We ran r2SCAN on Ba2In5Sn3 (Ibam, #72) and found that its mean atomic volume is 31 Å³ per atom.

We ran r2SCAN on Be5LiPd6 (Immm, #71) and found that its 450 nm reflectance is 52 %, its 550 nm reflectance is 55 %, its 633 nm reflectance is 59 % and its 650 nm reflectance is 59 %.

We ran r2SCAN on AsVZr (I4/mmm, #139) and found that its density of states at the Fermi energy is 0.52 per eV per atom.

We ran r2SCAN on IrNiRh2 (P4mm, #99) and found that its magnetization is 0.14 T and its spin polarization ratio at the Fermi level is -12 %.

We ran r2SCAN on CsF6PdRh (Imma, #74) and found that its E_form is -2.0 eV per atom.

We ran r2SCAN on SrPt2Cu3 (P6/mmm) and found that its Vzz(Sr) is 11.5 ×10²¹ V/m², its η of the EFG at Sr is 0.00, its Sr NQCC (absolute value) is 84.8 MHz, its highest Sr NQR frequency is 14.1 MHz, its Vzz(Cu) is 5.49 ×10²¹ V/m² and its η of the EFG at Cu is 0.11.

We ran r2SCAN on Y3Mg2Ir3Zn (Amm2) and found that its elastic constant C11 is 147 GPa, its elastic constant C12 is 88.0 GPa, its elastic constant C13 is 91.4 GPa, its elastic constant C22 is 156 GPa, its elastic constant C23 is 70.0 GPa and its elastic constant C33 is 150 GPa.

We ran r2SCAN+rVV10 on Bi3MnSe6 (R3, #146) and found that its Vzz(Mn) is 0.04 ×10²¹ V/m².

When CdCuF6K2 (P4/mmm, #123) is calculated with r2SCAN, the E_form is -2.5 eV per atom.

We ran r2SCAN on CoGaRhY2 (Imm2, #44) and found that its Y 4d partial density of states at the Fermi level per eV per Y atom is 0.49, its Co 3d partial density of states at the Fermi level per eV per Co atom is 0.53, its Rh 4d partial density of states at the Fermi level per eV per Rh atom is 0.34, its Ga 4s partial density of states at the Fermi level per eV per Ga atom is 0.026 and its Ga 4p partial density of states at the Fermi level per eV per Ga atom is 0.58.

When CuMgRu2Y4 (R-3m, #166) is calculated with r2SCAN, the imaginary part of the interband dielectric function at 0.5 eV is 41, the imaginary part of the interband dielectric function at 0.75 eV is 36, the imaginary part of the interband dielectric function at 1 eV is 26, the imaginary part of the interband dielectric function at 1.25 eV is 21, the imaginary part of the interband dielectric function at 1.5 eV is 19 and the imaginary part of the interband dielectric function at 2 eV is 15.

We ran r2SCAN+rVV10 on Sc2Te4Ti (C2/m, #12) and found that its avg. Bader charge (Sc) is 1.65 e, its avg. Bader charge (Ti) is 1.30 e and its avg. Bader charge (Te) is -1.15 e.